Calculations on the hcp-Ru Σ7 (0001) twist GB with Ti at the boundary (boundary loaded with 0.75 solute atoms per nm²) with r²SCAN (remark: this method missed its lab check) yield an impurity segregation energy at its preferred segregation site, relative to its preferred site in bulk ruthenium (negative if bound) of -0.38 eV.